Crystal; Symmetry; System; Functional; Remark; Result
W3GaC2; P63/mmc; (0001) in-plane biaxial strain of -0.8%; PET-MAD-S 1.6 (machine-learned potential); -; "energy relative to the unstrained cell 1.056 meV/atom; mean in-plane stress, positive in tension -1.606 GPa"
Y5PAs4; Immm; (001)-plane biaxial strain: +2.4%, cell clamped out of plane; PET-OMat-S (machine-learned potential); -; "energy relative to the unstrained cell 15.05 meV/atom; mean in-plane stress, positive in tension 3.921 GPa"
87R-SiC; R3m; +2.4% biaxial strain in the (11-20) plane, other dimensions held; PBEsol; -; "energy relative to the unstrained cell 20.54 meV/atom; mean in-plane stress, positive in tension 12.66 GPa"
Si2C3; Imma; (010) in-plane biaxial strain of +1.6%; r2SCAN+D3(BJ)-ATM; -; "energy relative to the unstrained cell 10.65 meV/atom; mean in-plane stress, positive in tension 9.462 GPa"
Si5Ge6C; P3m1; +1.5% uniaxial strain along [0001], other dimensions held; SOGGA; -; "energy relative to the unstrained cell 2.572 meV/atom; uniaxial stress, positive in tension 2.817 GPa"
Tl2WBr6; Fm-3m; (111) in-plane biaxial strain of -2%; PET-OMat-S (machine-learned potential); -; "energy relative to the unstrained cell 2.295 meV/atom; mean in-plane stress, positive in tension -0.572 GPa"
ZrSiTe (zirconium silicon telluride); -; isolated sheet, +3% uniaxial strain along the shortest lattice vector, other dimensions fixed; PBEsol; doubtful; energy relative to the unstrained cell 10.29 meV/atom
fcc cobalt; -; under uniaxial strain of -1% in the [001] direction; EAM (force field); -; "energy relative to the unstrained cell 0.549 meV/atom; uniaxial stress, positive in tension -1.518 GPa"
Cd2ZnS2Te; P3m1; under uniaxial strain of -1.5% in the [1-100] direction; r²SCAN; -; "energy relative to the unstrained cell 0.986 meV/atom; uniaxial stress, positive in tension -0.668 GPa"
Hf2ZrSe4Te2; P-3m1; (0001)-plane biaxial strain: +1.5%, cell clamped out of plane; r2SCAN+D3(BJ); -; "energy relative to the unstrained cell 4.206 meV/atom; mean in-plane stress, positive in tension 1.749 GPa"
Na3Ag3As2; R-3m; under uniaxial strain of +2.4% in the [1-100] direction; r²SCAN; -; "energy relative to the unstrained cell 1.155 meV/atom; uniaxial stress, positive in tension 0.762 GPa"
Nb3CoNi2Si3; P3m1; (0001) in-plane biaxial strain of -0.5%; PET-OMat-S (machine-learned potential); -; "energy relative to the unstrained cell 0.380 meV/atom; mean in-plane stress, positive in tension -0.814 GPa"